Simulation summary

orthorhombic Ag$_2$SO$_4$(011)/tetragonal Si$_3$Ge(110) [diamond structure (100)] interface by r2SCAN+rVV10 -> work of separation (WoS) 1.58 J/m², shortest film–substrate distance 1.74 Å, dipole potential step across the interface -0.21 eV
orthorhombic SrGd$_2$O$_4$(001)/rhombohedral InSe(0001) interface by r2SCAN+rVV10 -> work of separation (WoS) 0.38 J/m², shortest film–substrate distance 2.96 Å, dipole potential step across the interface -0.22 eV
F-43m GaAs(110) on P-4m2 AlInP2(112) [zincblende (110)], fit 2 by r2SCAN+rVV10 with HSE06 band edges (remark: not checked against measurements) -> hole barrier from GaAs into AlInP$_2$ 0.72 eV, electron barrier from AlInP$_2$ into GaAs -0.16 eV [observed: the interface of GaAs with In0.5Al0.5P: valence band offset = 0.62 eV (GaAs's edge is the higher), conduction band offset = 0.31 eV (In0.5Al0.5P's edge is the higher)]
LaAl$_{0.5}$In$_{0.5}$O$_3$/SrSn$_{0.25}$Ti$_{0.75}$O$_3$ heterostructure, strained to LaAl$_{0.5}$In$_{0.5}$O$_3$ (001) by a dielectric-dependent hybrid + SOC (remark: this method failed a lab check: barrier for electrons) -> electron barrier from LaAl$_{0.5}$In$_{0.5}$O$_3$ into SrSn$_{0.25}$Ti$_{0.75}$O$_3$ -2.515 eV
a-Si$_2$Y$_2$O$_7$ in contact with 4H-SiC by r2SCAN with hybrid band edges (remark: a learned potential made the glass) -> hole barrier from 4H-SiC into Si$_2$Y$_2$O$_7$ 2.73 eV
a-P$_2$Zr$_2$O$_9$ in contact with GaN by dielectric-dependent PBE0 (remark: a learned potential made the glass) -> computed E$_g$ of the dielectric 7.614 eV
ZrIr$_3$ contact on 3C-SiC(100) by r2SCAN meta-GGA -> interfacial energy 1.75 J/m²
cubic ZnGa$_2$O$_4$(100)/tetragonal HfO$_2$(001) interface by r2SCAN+rVV10 -> work of separation (WoS) 2.50 J/m², shortest film–substrate distance 1.90 Å, dipole potential step across the interface 0.61 eV